Simulation summary

PBE predicts that a 2D sheet of germanium selenide (GeSe) has an ionization energy of 4.5 eV.
PBEsol predicts that Al3PAs2 (P3m1, trigonal) has a bulk modulus of 76 GPa.
GFN1-xTB (tight binding) gives beta-silicon nitride (P6_3/m, hexagonal) ((0001)-plane biaxial strain: -1.2%) an energy relative to the unstrained cell of 4.216 meV/atom and a mean in-plane stress, positive in tension of -5.021 GPa.
rev-vdW-DF2 gives Ta4C3Si (P6_3/mmc, hexagonal) a density of states within about 0.4 eV of the Fermi level of 0.370 states/eV per atom.